Calculations on the (001) surface of tetragonal BiOI (space group P4/nmm) with HSE06, as a correction to r2SCAN+rVV10 yield an ionisation energy by HSE06 of 6.85 eV and an electron affinity by HSE06 of 4.42 eV.
Calculations on SrRhSb (space group Pnma) with r2SCAN+rVV10 yield a mean surface energy of the equilibrium shape of 0.799 J/m², a share of the equilibrium shape on its main form of face of 49 %, a flatness of the equilibrium shape of 1.04, an elongation of the equilibrium shape of 1.25, a sphericity of the equilibrium shape of 0.91 and a formation energy of a 5 nm particle of -0.668 eV per atom.
Calculations on Ca2SiB2O7 (space group P-421m) with HSE yield a computed band gap of 7.72 eV.
Calculations on LiInO2 (space group R-3m) with r²SCAN yield a bulk modulus of 106 GPa.
Calculations on a (10-1)-oriented surface of BaSnO3 (space group C2/c) with band alignment (HSE06, as a correction to r2SCAN) (remark: about 1.1 eV less on a face of like energy) yield a barrier for holes from GaN by HSE06 of 1.18 eV.
With r2SCAN+U, we obtain for MnP4O11 (space group P2_1/c) a bulk modulus of 37 GPa.
With RPBE, we obtain for a (0001)-oriented surface of Pt3Be2 (space group P-3m1) (remark: on (0001), next to Be and Pt) a barrier to splitting adsorbed O2 in RPBE of 0.066 eV, an energy of O2's fragments side by side in RPBE of -2.10 eV and a transition-state energy for splitting O2 in RPBE of -0.99 eV.
Calculations on Nb2FeB2 (space group P4/mbm) with r²SCAN yield a formation energy of -0.66 eV per atom.
Calculations on a (100)-oriented surface of TmAsS (space group Pnma) with RPBE yield an adsorption energy of N by RPBE of 2.20 eV.
Calculations on HgZn15Si8O40 (space group P1) with HSE yield a computed band gap of 3.94 eV.
Calculations on Y4TiN4 (space group R-3m) with r²SCAN yield a density of 5.53 g/cm³, an energy above competing phases of 161 meV/atom, a cohesive energy of 6.09 eV/atom and a states at Fermi level of 0.45 per eV per atom.
With the study of adsorption in HSE06+D4 (starting from r2SCAN's structures), we obtain for a (11-20)-oriented surface of Sn3WO6 (space group R-3) (slab: large) an adsorption energy of OH by HSE06+D4 of 0.28 eV.
With r²SCAN, we obtain for a (11-1)-oriented surface of CaMg8Hg3S12 (space group P1) a surface energy of 0.54 J/m².
With the study of adsorption in HSE06+D4 (starting from r2SCAN's structures), we obtain for a (10-14)-oriented surface of HfZrN2 (space group R-3m) an adsorption energy of H by HSE06+D4 of -0.42 eV.
Calculations on a (110)-oriented surface of Heusler Co2TiSi with r²SCAN yield a surface energy of 2.42 J/m².
Calculations on Ag24TaSb7S32 (space group Cm) with r2SCANh yield a volume of 24.1 Å³ per atom.
With r²SCAN, we obtain for Ba3FeTa2O9 (space group P-3m1) a largest atomic moment of 3.43 μB and a magnetisation of 0.00 T.
With HSE, we obtain for Ag2HgGeS4 (space group I-42m) a computed least direct gap of 1.23 eV.
With r2SCANh, we obtain for Ba16FeGe15Si16 (space group R3) (remark: the magnetic order is undecided) a net magnetic moment of 0.08 μB per atom.
Calculations on the (011) surface of WNi6Zn (space group Cmmm) with r²SCAN yield a work function of 5.07 eV.
With r²SCAN, we obtain for NbPd6Zn (space group P4/mmm) a net magnetic moment of 0.00 μB per atom.
With r²SCAN, we obtain for Ag16Cd7AuSi8O32 (space group P1) a formation energy of -1.43 eV per atom.
With r2SCAN, against HSE06's band edges, we obtain for the Pb_Bi defect in bismutocolumbite (BiNbO4) a defect's donor level, below the conduction-band bottom of 3.18 eV, a defect's acceptor level, above the valence-band top of 1.17 eV and a defect's deepest level, from the nearer band edge of 1.17 eV.
With r2SCAN+rVV10, we obtain for Lu3SnC (space group Pm-3m) a shear modulus of 80 GPa and a Young's modulus of 189 GPa.